Computed values

r2SCAN predicts that the (11-20) surface plane of GdNaSe2 (R-3m) (d_slab = 8.3 Å) has a γ_surf of 0.8 J/m^2.